{"compound": "SnRu2U2", "space_group": "#127", "system": "point defect Bi_Sn, site fraction 1/6", "method": "PBEsol", "ΔE_sub [eV]": 0.6}
{"compound": "Sn4PdPtCa2", "space_group": "#38", "method": "r²SCAN", "a-axis length [Å]": 7.458, "unit-cell edge length b [Å]": 4.429, "c lattice constant [Å]": 11.21}
{"compound": "ZnIrY", "space_group": "#157", "system": "neutral point defect Y_Ir (next to 3 Y and 6 Zn), 27-atom supercell, elemental reference states", "method": "LDA", "remark": "doubtful: it includes the strain energy of another functional's geometry", "defect formation enthalpy ΔHf [eV]": 2.4}
{"compound": "Pb4Sn4Se2TeS5", "space_group": "Pm", "method": "PBEsol", "average distance between Te and its 6 nearest neighbours [Å]": 3.104, "average distance between S and its 6 nearest neighbours [Å]": 2.937}
{"compound": "SnMn3 (10-10) surface", "space_group": "#194", "system": "4.6-Å-thick slab", "method": "PBEsol", "remark": "doubtful", "work function Φ [eV]": 4.4}
{"compound": "In4AlN2As3", "space_group": "R3m", "system": "(11-20) surface, 3.9 Å film", "method": "r²SCAN", "calculated band gap Eg [eV]": 1.9}
{"compound": "Ge2As2Te5", "space_group": "#164", "method": "HISS", "calculated widest gap in the density of states around EF [eV]": 0.587, "calculated energy gap between occupied and unoccupied states [eV]": 0.587}
{"compound": "Ga4PAs2Sb", "space_group": "#111", "system": "neutral point defect O_i, 32-atom simulation cell", "method": "DD-r2SCANH", "calculated widest gap in the density of states around EF [eV]": 1.014, "calculated energy gap between occupied and unoccupied states [eV]": 1.014}
{"compound": "MgLi2SiSTe3", "space_group": "Cm", "method": "PBEsol", "crystal density [g/cm^3]": 3.716, "average distance from each atom to its closest neighbor [Å]": 2.397, "a-axis length [Å]": 8.311, "unit-cell edge length b [Å]": 8.597, "c lattice constant [Å]": 7.203, "conventional unit cell angle β [°]": 123.3}
{"compound": "rhombohedral nickel carbide", "system": "point defect N_C, site fraction 1/8", "method": "MACE-MPA-0 (machine-learned potential)", "ΔE_sub [eV]": -0.2}
{"compound": "Hf5ScN6", "space_group": "#12", "system": "point defect P_N (site 1 of 2), site fraction 1/18", "method": "PBEsol", "ΔE_sub [eV]": 3.6}
{"compound": "Cu2BeBr4 (100) surface", "space_group": "#121", "system": "11.2-Å-thick slab", "method": "r²SCAN", "γ_surf [J m-2]": 0.2}
{"compound": "Al2CuNi3Ti2", "space_group": "#156", "system": "point defect Pd_Ni (next to 3 Al, 1 Cu, 3 Ni and 4 Ti), site fraction 1/12", "method": "PET-OMat-S (machine-learned potential)", "ΔE_sub [eV]": -0.1}
{"compound": "SnGeSi4N8", "space_group": "Pm", "method": "PBEsol", "a-axis length [Å]": 7.827, "unit-cell edge length b [Å]": 3.014, "c lattice constant [Å]": 7.959}
{"compound": "TaSi2", "space_group": "P3212", "system": "Li substituting for Ta, 1 in 9", "method": "HSE06", "density of states within about 0.4 eV of the Fermi energy [states/eV per atom]": 0.220}
{"compound": "BaCrO4", "space_group": "I41/amd", "system": "(110) surface, 5.6 Å film", "method": "HSE12", "electron affinity χ [eV]": 3.3}
{"compound": "AlB2-type titanium diboride", "space_group": "#191", "system": "point defect Ca_Ti, site fraction 1/8", "method": "PBEsol", "ΔE_sub [eV]": 4.2}
{"compound": "TiMo2", "space_group": "P-3m1", "system": "(10-11) surface, 8.9 Å film", "method": "HSE03", "calculated band gap Eg [eV]": 0.0}
{"compound": "B2 RuHf (110) surface", "space_group": "#221", "system": "18.1-Å-thick slab", "method": "SevenNet-l3i5 (machine-learned potential)", "γ_surf [J m-2]": 1.7}
{"compound": "CdPb4S3Se2", "space_group": "#107", "method": "PET-MAD-S 1.6 (machine-learned potential)", "formation energy per atom [eV/atom]": -0.7}
{"compound": "Pb2KCsBr6", "space_group": "#38", "method": "PBEsol", "polycrystalline longitudinal sound velocity [km/s]": 2.340, "isotropic aggregate VS [km/s]": 1.190, "Debye temperature (elastic) [K]": 120.8}
{"compound": "Ni2As", "space_group": "#225", "system": "point defect Pt_Ni, site fraction 1/16", "method": "r2SCAN+rVV10", "ΔE_sub [eV]": 0.3}
{"compound": "BiSr4SbO", "space_group": "#63", "method": "MS-PBEl", "remark": "doubtful: it includes the strain energy of another functional's geometry", "ΔE_mix vs. I4/mmm Sr4Bi2O and I4/mmm Sr4Sb2O [meV/atom]": 0.665}
{"compound": "famatinite (Cu3SbS4)", "system": "point defect Ge_S, site fraction 1/16", "method": "PBEsol", "density of states within about 0.4 eV of the Fermi energy [states/eV per atom]": 0.359}
{"compound": "InZn2AgSc4", "space_group": "#166", "system": "point defect Hg_Zn, site fraction 1/8", "method": "PBEsol", "density of states within about 0.4 eV of the Fermi energy [states/eV per atom]": 0.880}
{"compound": "W2Nb2CN3", "space_group": "#156", "system": "point defect Bi_W (site 1 of 4), x_Bi = 25%", "method": "HSE03", "density of states within about 0.4 eV of the Fermi energy [states/eV per atom]": 0.219}
{"compound": "Al4Y5La (101) surface", "space_group": "#123", "system": "10.5-Å-thick slab", "method": "MGGAC", "work function Φ [eV]": 3.6}
{"compound": "TiHf2Pb3O9", "space_group": "#156", "system": "neutral point defect Ti_Pb (site 1 of 3), 30-atom supercell, elemental reference states", "method": "MACE-MPA-0 (machine-learned potential)", "defect formation enthalpy ΔHf [eV]": -1.8}
{"compound": "InTi3", "space_group": "#225", "system": "neutral point defect N_i, Ti-rich environment, 32 atoms per supercell", "method": "LDA", "remark": "doubtful: it includes the strain energy of another functional's geometry", "defect formation enthalpy ΔHf [eV]": -3.9}
{"compound": "AlTa3 (010) surface", "space_group": "#63", "system": "4.7-Å-thick slab", "method": "PBEsol", "work function Φ [eV]": 4.6}
{"compound": "SnMg2SiN4", "space_group": "#121", "system": "point defect In_Si, site fraction 1/5", "method": "PBEsol", "ΔE_sub [eV]": 5.1}
{"compound": "ZrS2I2", "space_group": "#12", "system": "2D sheet, layer number N = 1", "method": "r2SCAN+D3(BJ)", "cleavage energy Ecl [J m-2]": 0.2}